Simulation summary

According to scalar-relativistic Hartree-Fock, an isolated pair of neutral Sn and Cs atoms (lowest electronic state found, relative to the separate atoms) (remark: not checked against measurements) has an interaction energy ΔE_int at 1.4 Å of 72.60 eV, an interaction energy ΔE_int at 1.5 Å of 52.15 eV, an interaction energy ΔE_int at 1.6 Å of 37.69 eV, an interaction energy ΔE_int at 1.8 Å of 19.91 eV, an interaction energy ΔE_int at 2 Å of 10.70 eV and an interaction energy ΔE_int at 2.2 Å of 5.877 eV.
At the DD-PBE0 level, nitrogen substituting for oxygen in amorphous indium gallium zinc oxide (In:Ga:Zn = 2:3:1) (first shell of the O site before the defect is introduced: Ga at 1.98 Å, In at 2.14, 2.20 and 2.28 Å) (remark: a learned potential made the glass; not checked against measurements, and a related check on crystals missed; one site in one model) shows a (+/−) defect level below the bottom of the conduction band of 1.26 eV and a (+/−) defect level above the top of the valence band of 2.22 eV.